First-principles data

[r2SCAN+rVV10] orthorhombic PdS2 (Pbca): crystal density = 4.95 g/cm3, decomposition energy (negative if stable) = -30 meV atom⁻¹, cohesive energy E_c = 3.88 eV/atom [measured: density = 4.75 g/cm³]
[r2SCAN meta-GGA] Zn7Be8NiS16 (P1), no spin: crystal density = 3.40 g/cm3, cohesive energy E_c = 3.86 eV/atom, N(E_F) = 0.505 per eV per atom
[r2SCAN+rVV10] BaCu2S2 (Pnma): crystal density = 5.76 g/cm3, decomposition energy (negative if stable) = -9 meV atom⁻¹, cohesive energy E_c = 4.47 eV/atom
[r2SCAN meta-GGA] Sr2CuSi (Amm2): crystal density = 3.94 g/cm3, decomposition energy (negative if stable) = 56 meV atom⁻¹, cohesive energy E_c = 3.34 eV/atom, N(E_F) = 0.48 per eV per atom
[r2SCAN+rVV10] SrZn4Te5 (P3m1): crystal density = 5.19 g/cm3, decomposition energy (negative if stable) = 162 meV atom⁻¹, cohesive energy E_c = 2.79 eV/atom
[r2SCAN+rVV10] KCuZrS3 (Cmcm): crystal density = 3.80 g/cm3, decomposition energy (negative if stable) = -72 meV atom⁻¹, cohesive energy E_c = 4.88 eV/atom
[r2SCAN meta-GGA] FeNi15Sb4 (P4/mmm): crystal density = 9.65 g/cm3, decomposition energy (negative if stable) = 41 meV atom⁻¹, cohesive energy E_c = 4.32 eV/atom, N(E_F) = 0.88 per eV per atom
[r2SCAN meta-GGA] YNi2Ge3 (I4/mmm): crystal density = 7.18 g/cm3, decomposition energy (negative if stable) = 12 meV atom⁻¹, cohesive energy E_c = 4.76 eV/atom, N(E_F) = 0.48 per eV per atom
[r2SCAN+rVV10] Ti2InC (P63/mmc): crystal density = 6.21 g/cm3, decomposition energy (negative if stable) = -41 meV atom⁻¹, cohesive energy E_c = 5.86 eV/atom, N(E_F) = 0.28 per eV per atom [measured: density = 6.2 g/cm³ (theoretical density from lattice parameters)]
[r2SCAN meta-GGA] Zr4Pd18Cd2C (I4mm), no spin: crystal density = 10.69 g/cm3, cohesive energy E_c = 4.86 eV/atom, N(E_F) = 0.135 per eV per atom
[r2SCAN meta-GGA] rock-salt NbC (Fm-3m): crystal density = 7.74 g/cm3, decomposition energy (negative if stable) = 5 meV atom⁻¹, cohesive energy E_c = 7.66 eV/atom, N(E_F) = 0.35 per eV per atom [measured: density = 7.8 g/cm³ (fcc, pyrolytic deposit), cohesive energy = 8.16 eV per atom (NaCl type)]
[r2SCAN meta-GGA] BaMnTeO6 (P312): crystal density = 5.25 g/cm3, decomposition energy (negative if stable) = -66 meV atom⁻¹, cohesive energy E_c = 4.76 eV/atom